delafossite AgNiO2 (R-3m) by PBE -> theoretical band gap 0.00 eV
BaCu2Te2 (I4/mmm) by HSE06 -> theoretical band gap 0.81 eV